Simulation summary

Calculations on Pb$_2$MgF$_6$ (space group I4/mmm, tetragonal) with hybrid DFT (HSE06) yield a theoretical E$_g$ (direct) of 6.23 eV and a volumetric mass density of 7.42 g/cm^3.
Calculations on dirubidium peroxide (Rb$_2$O$_2$) (space group P6$_2$, hexagonal) (start: HSE06) with GW (G0W0 from HSE06) yield a theoretical band gap of 3.61 eV.